{"compound": "amorphous InGaZnO₄ with a low mass density of 5.53 g cm⁻³", "system": "Ga atom (bonded to 4 O; 3.70 Å from the defect) at interstitial H (charge +1; as a hydroxyl; nearest metals Zn at 2.4 Å, Zn at 2.4 Å, Zn at 2.4 Å, Ga at 2.4 Å and In at 2.7 Å)", "method": "HSE06 on r²SCAN geometries", "remark": "such values missed their lab check; a learned potential made the glass", "⁷¹Ga quadrupole coupling C_Q (eQV_zz/h) [MHz]": 25.5}
{"compound": "amorphous Ga2O3", "system": "Ga atom (bonded to 4 O; 2.96 Å from the defect) at an O vacancy holding one H (charge +1; as H on metal; the missing O was bonded to 3 Ga; nearest metals Ga at 1.9 Å, Ga at 2.2 Å, Ga at 2.3 Å, Ga at 3.3 Å and Ga at 3.7 Å)", "method": "LAK on r²SCAN geometries", "remark": "such values missed their lab check; a learned potential made the glass; the sign means little, as η is near 1", "⁷¹Ga quadrupole coupling C_Q (eQV_zz/h) [MHz]": -17.3}